Simulation summary

C₁₂H₂₄Al₂F₁₂N₂₄Zn₃ (R3̄); r2SCAN+rVV10; nearest neighbours (N–H): 1.01 Å; nearest neighbours (C–H): 1.08 Å; nearest neighbours (C–N): 1.30 Å; nearest neighbours (H–F): 1.63 Å; nearest neighbours (Al–F): 1.78 Å; nearest neighbours (Zn–N): 2.01 Å
Cu₁₂Mo₃O₃₆S₅ (Pm); r2SCAN+U; nearest neighbours (S–O): 1.47 Å; nearest neighbours (Mo–O): 1.73 Å; nearest neighbours (Cu–O): 1.87 Å
NaCaP3O9 (P-1); DFT (r2SCAN); nearest neighbours (P–O): 1.48 Å; nearest neighbours (Na–O): 2.26 Å; nearest neighbours (Ca–O): 2.32 Å
Fe2Al (Cmcm); DFT (r2SCAN); nearest neighbours (Fe–Fe): 2.48 Å; nearest neighbours (Fe–Al): 2.53 Å
TlSrMnI₅ (thallium strontium manganese iodide) (C2/c); r2SCAN+U+rVV10; nearest neighbours (Mn–I): 2.71 Å; nearest neighbours (Sr–I): 3.15 Å; nearest neighbours (Tl–I): 3.41 Å
Ca-In-Sn compound Ca₂In₅Sn (Pbam); DFT (r2SCAN); nearest neighbours (Ca–Sn): 3.26 Å; nearest neighbours (In–In): 3.28 Å
Pt-Au-Zn compound Pt₃AuZn₈ (I4/mmm); DFT (r2SCAN); nearest neighbours (Pt–Zn): 2.55 Å; nearest neighbours (Au–Zn): 2.63 Å
CaY₂CBi (P4/mmm); DFT (r2SCAN); nearest neighbours (Y–C): 2.45 Å; nearest neighbours (Ca–C): 2.51 Å; nearest neighbours (Ca–Bi): 3.47 Å
Y-Ag-Al compound Y₃AgAl (Cmcm); DFT (r2SCAN); nearest neighbours (Y–Al): 3.12 Å; nearest neighbours (Y–Ag): 3.14 Å
CuTe (P-3m1); r2SCAN+rVV10; nearest neighbours (Cu–Te): 2.57 Å
Li₂FeVP₄O₁₄ (P1); r2SCAN+U; nearest neighbours (P–O): 1.51 Å; nearest neighbours (Li–O): 1.94 Å; nearest neighbours (Fe–O): 1.95 Å; nearest neighbours (V–O): 1.96 Å
Mg₂TiRh₄Ge (magnesium titanium rhodium germanide) (P4/mmm); DFT (r2SCAN); nearest neighbours (Mg–Rh): 2.62 Å; nearest neighbours (Rh–Ge): 2.62 Å; nearest neighbours (Ti–Rh): 2.65 Å
SAt2O6 (C2/c); r2SCAN+rVV10; nearest neighbours (S–O): 1.48 Å; nearest neighbours (At–O): 2.06 Å
Sc-In-Bi compound Sc₁₀In₃Bi₃ (P6̄2m); DFT (r2SCAN); nearest neighbours (Sc–In): 2.91 Å; nearest neighbours (Sc–Bi): 2.93 Å; nearest neighbours (Sc–Sc): 2.98 Å
Ru2Zn2Ge (P4/mbm); DFT (r2SCAN); nearest neighbours (Ru–Ge): 2.38 Å; nearest neighbours (Ru–Zn): 2.61 Å
Ca-Y-Ir-Ga compound CaYIr₂Ga (Imm2); DFT (r2SCAN); nearest neighbours (Ir–Ga): 2.55 Å; nearest neighbours (Y–Ir): 2.96 Å; nearest neighbours (Ca–Ir): 2.97 Å